Simulation summary

| Formula | Symmetry | System | Theory | Electronic density of states near the Fermi level (within about 0.4 eV) [states/eV per atom] | Spin polarisation near the Fermi level [%] | M_tot per cell [Bohr magnetons] | Largest local magnetic moment (spin contribution) [Bohr magnetons] |
|---|---|---|---|---|---|---|---|
| IrCoCuAl3 | P4mm | Si_Al (next to 4 Cu and 4 Ir), 1 out of 12 | r2SCAN | 0.213 | 11.23 | 2.208 | 0.808 |